Relaxed structures from a DFT study of the reaction O-H* + InMe2(OiPr) → O-InMe(OiPr)* + CH4 (first ligand exchange) on hydroxylated bixbyite In2O3(111), with 3.4 bridging OH per nm²

They can include metastable forms and reference structures, such as a clean host or a free molecule. Learned potentials proposed many of the starting structures, and made any amorphous part.

A slab (C4H21In49O79), relaxed in r2SCAN+rVV10 with the first 49 atoms held:
153
Lattice="14.3236 0 0 -7.1618 12.4046 0 0 0 27.5" pbc="T T F"
H 4.276 0.312 6.001
H 11.913 3.546 6
H 5.291 8.563 6
H 0.086 6.326 6.257
H -1.729 9.163 6.256
H 1.632 9.319 6.257
O 4.125 0.157 6.938
O 12.12 3.493 6.937
O 5.232 8.755 6.94
O -0.043 6.332 7.211
O 1.694 9.202 7.21
O -1.659 9.272 7.21
O 3.449 5.996 7.621
O -3.697 6.417 7.621
O 0.241 12.394 7.621
O 8.838 3.029 7.812
O 5.363 3.233 7.812
O 7.277 6.14 7.812
O 10.528 0.131 7.859
O 2.008 3.218 7.858
O 8.942 9.053 7.859
In -1.904 5.331 8.169
In 3.492 8.091 8.17
In -1.595 11.385 8.169
In 3.666 1.933 8.328
In 7.031 1.986 8.265
In 10.812 2.209 8.328
In 9.084 5.096 8.264
In 5.364 5.319 8.264
In 7 8.26 8.328
In -0.003 8.269 8.389
In 1.7 5.216 8.525
In -3.497 8.32 8.525
In 1.79 11.269 8.525
In 0.347 2.245 8.673
In -5.394 10.978 8.673
In 5.04 11.583 8.672
O 1.87 0.644 8.817
O 12.826 1.298 8.816
O 6.782 10.46 8.818
O -0.257 4.351 9.133
O 3.517 10.007 9.134
O -3.268 10.448 9.133
O 5.279 0.783 9.196
O 11.002 4.181 9.196
O 5.197 7.437 9.195
O -1.653 7.294 9.305
O 1.667 7.327 9.305
O -0.021 10.185 9.306
O 7.274 2.261 10.345
O 5.422 4.94 10.345
O 8.715 5.201 10.323
O 10.532 1.846 10.514
O 7.463 8.231 10.513
O 3.477 2.36 10.569
O 1.948 4.87 10.725
O -3.899 8.272 10.676
O 1.947 11.641 10.687
O 0.286 2.02 10.845
O -5.556 11.131 10.839
O 5.255 11.637 10.829
In 2.045 0.86 11.148
In 5.399 1.318 11.222
In 12.514 1.342 11.171
In 10.502 4.043 11.21
In 5.602 7.083 11.183
In 6.885 10.197 11.168
In -0.016 4.131 11.319
In -3.57 10.317 11.288
In 3.572 10.332 11.311
In 7.14 4.145 11.384
In 1.776 6.926 11.437
In 8.917 6.985 11.445
In 8.741 1.201 11.455
In -2.052 7.388 11.45
In 0.261 10.493 11.456
In 3.813 4.218 11.566
O -0.273 6.261 11.784
O 1.888 9.005 11.785
O -1.599 9.516 11.768
O -3.27 12.367 11.906
O -1.936 3.382 11.97
O 5.205 9.033 11.959
O 6.843 0.054 12.126
O 10.848 5.933 12.121
O 3.775 6.446 12.08
O 7.033 6.063 12.348
O 8.872 3.332 12.369
O 5.541 3.092 12.457
O 12.564 0.89 13.256
O 1.639 0.959 13.293
O 7.194 10.528 13.301
O 9.109 0.821 13.439
O 9.057 7.52 13.447
O 0.276 3.955 13.493
O -3.865 10.163 13.453
O 3.586 10.666 13.456
O 3.306 4.204 13.693
O -1.843 7.608 13.797
O 0.363 10.203 13.778
O 1.538 6.95 13.912
In -0.34 6.024 13.951
In 2.105 9.121 13.967
In -1.749 9.66 13.956
In -3.667 12.249 14.032
In 5.385 9.481 14.115
In 14.26 0.03 14.234
In -1.709 3.014 14.176
In 3.679 6.237 14.199
In 7.315 0.011 14.32
In -3.648 6.346 14.323
In 10.811 0.175 14.446
In 1.863 2.85 14.357
In 8.964 2.961 14.441
In 7.371 6.373 14.417
In 8.763 9.331 14.464
In 5.318 3.269 14.607
O -1.999 5.05 14.765
O 5.55 5.408 14.781
O 3.806 8.231 14.806
O -1.781 11.566 14.793
O 3.801 1.711 14.898
O 7.091 2.118 14.89
O 8.982 5.071 14.877
O 10.835 2.257 15.036
O 6.94 8.359 15.041
O -0.42 1.763 15.415
O -5.466 11.42 15.388
O 5.404 11.395 15.38
O -4.085 8.147 15.678
O 1.911 11.847 15.671
H 0.259 2.156 16.049
H 5.493 11.346 16.338
H -5.381 11.505 16.345
O 1.655 2.897 16.402
H -4.154 8.035 16.63
H 1.861 12.035 16.613
O 4.826 3.381 16.747
In 3.332 1.928 16.995
H 7.319 4.309 16.968
H 5.094 5.35 17.243
C 5.278 4.359 17.679
H -3.03 11.858 17.655
C 6.771 4.202 17.907
C 3.624 0.214 18.25
H 6.988 3.211 18.314
H 7.142 4.959 18.603
H -4.485 12.233 18.625
H 3.412 4.327 18.768
C 4.483 4.227 18.967
H 4.254 0.474 19.099
H 4.672 3.253 19.432
H 4.763 4.998 19.686

A slab (C4H21In49O79), relaxed in r2SCAN+rVV10 with the first 49 atoms held:
153
Lattice="14.3236 0 0 -7.1618 12.4046 0 0 0 27.5" pbc="T T F"
H 4.276 0.312 6.001
H 11.913 3.546 6
H 5.291 8.563 6
H 0.086 6.326 6.257
H -1.729 9.163 6.256
H 1.632 9.319 6.257
O 4.125 0.157 6.938
O 12.12 3.493 6.937
O 5.232 8.755 6.94
O -0.043 6.332 7.211
O 1.694 9.202 7.21
O -1.659 9.272 7.21
O 3.449 5.996 7.622
O -3.696 6.416 7.621
O 0.241 12.394 7.621
O 8.838 3.029 7.812
O 5.363 3.233 7.812
O 7.277 6.14 7.812
O 10.528 0.13 7.859
O 2.008 3.218 7.858
O 8.942 9.052 7.859
In -1.904 5.331 8.169
In 3.492 8.091 8.17
In -1.595 11.385 8.169
In 3.666 1.933 8.328
In 7.031 1.986 8.265
In 10.812 2.209 8.328
In 9.084 5.096 8.264
In 5.364 5.319 8.264
In 7 8.26 8.328
In -0.003 8.269 8.389
In 1.7 5.216 8.525
In -3.497 8.32 8.525
In 1.79 11.269 8.525
In 0.347 2.245 8.673
In -5.394 10.978 8.673
In 5.04 11.583 8.672
O 1.87 0.644 8.817
O 12.826 1.298 8.816
O 6.782 10.46 8.818
O -0.257 4.351 9.133
O 3.517 10.007 9.134
O -3.268 10.448 9.133
O 5.279 0.783 9.196
O 11.002 4.181 9.196
O 5.198 7.437 9.195
O -1.653 7.294 9.305
O 1.667 7.327 9.305
O -0.021 10.185 9.306
O 7.322 2.229 10.34
O 5.443 4.942 10.331
O 8.723 5.188 10.34
O 10.538 1.834 10.546
O 3.477 2.355 10.522
O 7.45 8.204 10.523
O 1.943 4.89 10.685
O -3.9 8.275 10.694
O 1.957 11.653 10.709
O 0.299 2.03 10.835
O -5.549 11.138 10.831
O 5.261 11.644 10.839
In 12.546 1.356 11.139
In 2.055 0.87 11.161
In 5.388 1.313 11.186
In 10.501 4.034 11.213
In 5.563 7.077 11.213
In 6.894 10.178 11.165
In 0.003 4.147 11.307
In -3.577 10.334 11.312
In 3.579 10.333 11.317
In 7.155 4.121 11.365
In 0.267 10.482 11.439
In 8.768 1.184 11.534
In 3.808 4.229 11.476
In 1.781 6.93 11.453
In 8.904 6.979 11.467
In -2.06 7.388 11.46
O -0.29 6.263 11.771
O 1.863 9.035 11.778
O -1.588 9.538 11.789
O -1.924 3.399 11.932
O -3.257 12.386 11.946
O 5.192 9.045 11.965
O 6.855 0.055 12.086
O 10.837 5.917 12.136
O 3.757 6.433 12.134
O 5.591 3.043 12.389
O 8.881 3.258 12.39
O 6.994 6.019 12.376
O 12.654 0.953 13.243
O 1.644 0.977 13.282
O 7.255 10.458 13.264
O 0.282 3.978 13.469
O 3.301 4.083 13.478
O 9.027 7.469 13.47
O -3.874 10.182 13.472
O 3.556 10.674 13.481
O 9.053 0.737 13.649
O 1.487 7.003 13.804
O -1.86 7.62 13.793
In 2.103 9.094 13.945
O 0.367 10.265 13.912
In -0.339 6.038 13.958
In -1.785 9.678 13.968
In -1.649 3.064 14.106
In 5.385 9.465 14.144
In -3.739 12.342 14.105
In 7.114 0.083 14.205
In 7.157 12.386 14.194
In 3.488 6.077 14.339
In 10.656 6.335 14.333
In 10.967 0.194 14.394
In 1.855 2.927 14.493
In 8.937 2.962 14.472
In 5.174 3.198 14.457
In 7.273 6.297 14.451
In 8.756 9.292 14.456
O -1.991 5.068 14.792
O 3.787 8.168 14.779
O -1.857 11.614 14.785
O 7 2.138 14.894
O 10.885 2.325 14.944
O 8.94 5.047 14.898
O 5.452 5.256 14.896
O 3.65 1.839 15.04
O 6.922 8.298 15.05
O -0.013 1.938 15.317
O 5.581 11.376 15.29
O -5.456 11.409 15.384
O 2.153 4.804 15.69
O -4.08 8.132 15.684
H -0.308 1.689 16.244
H -5.429 11.572 16.334
O 3.2 12.25 16.476
H 2.228 4.81 16.648
H -4.189 8.008 16.631
H 10.133 0.73 16.784
In 5.089 11.617 17.292
O 13.328 0.968 17.532
H -0.626 3.647 17.513
H 11.322 2.704 17.678
H 5.313 9.089 18.153
H 0.702 2.785 18.32
C -0.341 3.094 18.414
C 13.086 1.878 18.597
C 11.619 2.284 18.644
C 5.047 10 18.688
H 10.981 1.421 18.867
H 4.043 9.9 19.095
H -0.425 3.77 19.268
H 11.436 3.028 19.423
H 5.755 10.171 19.496
H 13.351 1.394 19.552

A slab (C4H21In49O79), relaxed in r2SCAN+rVV10 with the first 49 atoms held:
153
Lattice="14.3236 0 0 -7.1618 12.4046 0 0 0 27.5" pbc="T T F"
H 4.276 0.312 6.001
H 11.913 3.546 6
H 5.291 8.563 6
H 0.086 6.326 6.257
H -1.729 9.163 6.256
H 1.632 9.319 6.257
O 4.125 0.157 6.938
O 12.12 3.493 6.937
O 5.232 8.755 6.94
O -0.043 6.332 7.211
O 1.694 9.202 7.21
O -1.659 9.272 7.21
O 3.449 5.996 7.622
O -3.696 6.416 7.621
O 0.241 12.394 7.621
O 8.838 3.029 7.812
O 5.363 3.233 7.812
O 7.277 6.14 7.812
O 10.528 0.13 7.859
O 2.008 3.218 7.858
O 8.942 9.052 7.859
In -1.904 5.331 8.169
In 3.492 8.091 8.17
In -1.595 11.385 8.169
In 3.666 1.933 8.328
In 7.031 1.986 8.265
In 10.812 2.209 8.328
In 9.084 5.096 8.264
In 5.364 5.319 8.264
In 7 8.26 8.328
In -0.003 8.269 8.389
In 1.7 5.216 8.525
In -3.497 8.32 8.525
In 1.79 11.269 8.525
In 0.347 2.245 8.673
In -5.394 10.978 8.673
In 5.04 11.583 8.672
O 1.87 0.644 8.817
O 12.826 1.298 8.816
O 6.782 10.46 8.818
O -0.257 4.351 9.133
O 3.517 10.007 9.134
O -3.268 10.448 9.133
O 5.279 0.783 9.196
O 11.002 4.181 9.196
O 5.198 7.437 9.195
O -1.653 7.294 9.305
O 1.667 7.327 9.305
O -0.021 10.185 9.306
O 7.324 2.238 10.331
O 5.454 4.938 10.325
O 8.727 5.188 10.339
O 3.465 2.348 10.527
O 7.458 8.204 10.519
O 10.548 1.832 10.556
O 1.941 4.897 10.687
O -3.904 8.271 10.69
O 1.949 11.653 10.701
O 0.303 2.034 10.842
O -5.553 11.14 10.836
O 5.261 11.651 10.844
In 12.559 1.349 11.148
In 2.042 0.868 11.186
In 5.38 1.312 11.185
In 10.5 4.029 11.21
In 5.572 7.069 11.205
In 6.895 10.185 11.15
In 0.01 4.159 11.306
In -3.583 10.333 11.308
In 3.563 10.327 11.317
In 7.16 4.12 11.365
In 8.759 1.183 11.517
In 3.812 4.23 11.458
In 1.795 6.95 11.466
In 8.91 6.975 11.461
In -2.055 7.388 11.457
In 0.272 10.471 11.461
O -0.274 6.269 11.788
O 1.878 9.029 11.811
O -1.612 9.535 11.764
O -1.915 3.394 11.923
O 5.205 9.047 11.919
O -3.276 12.391 11.96
O 6.846 0.071 12.07
O 10.855 5.907 12.132
O 3.768 6.416 12.114
O 5.593 3.043 12.381
O 8.882 3.263 12.388
O 6.999 6.019 12.377
O 1.598 0.947 13.333
O 12.705 0.959 13.288
O 7.249 10.455 13.277
O 3.556 10.69 13.446
O 0.283 3.968 13.485
O 3.313 4.076 13.461
O 9.049 7.456 13.461
O -3.886 10.186 13.48
O 9.051 0.754 13.626
O -1.858 7.629 13.791
O 0.322 10.29 13.784
O 1.511 7.022 13.853
In -1.785 9.688 13.945
In -0.318 6.067 13.972
In -1.653 3.1 14.079
In 2.122 9.138 14.053
In 5.429 9.421 14.067
In -3.749 12.332 14.115
In 7.114 0.066 14.189
In 3.521 6.066 14.316
In -3.654 6.329 14.327
In 7.115 12.327 14.284
In 10.956 0.214 14.351
In 5.187 3.18 14.449
In 1.876 2.922 14.463
In 8.934 2.946 14.47
In 7.285 6.277 14.454
In 8.773 9.264 14.465
O 3.904 8.115 14.697
O -1.966 5.087 14.797
O -1.868 11.612 14.804
O 7 2.119 14.889
O 10.908 2.349 14.909
O 8.955 5.033 14.899
O 5.473 5.224 14.9
O 3.649 1.833 15.037
O 6.959 8.277 15.054
O 5.418 11.265 15.346
O 0.006 1.924 15.409
O -5.497 11.379 15.422
O 2.178 4.776 15.697
O -4.068 8.112 15.7
O 2.204 9.917 16.103
H -0.126 1.963 16.362
H 0.214 9.592 16.368
H -5.445 11.48 16.378
O 10.271 0.107 16.465
H 2.365 4.734 16.639
H 1.417 7.414 16.582
H -4.231 7.949 16.633
H 10.648 0.944 16.768
In 4.048 10.671 16.874
C 1.136 9.529 16.969
C 1.318 8.092 17.434
H 0.913 11.525 17.761
H 0.467 7.766 18.039
H 2.226 8.002 18.038
C 0.998 10.502 18.126
H 5.905 9.46 18.376
C 4.928 9.856 18.644
H 0.117 10.264 18.724
H 1.869 10.441 18.789
H 4.306 9.052 19.032
H 5.036 10.63 19.402
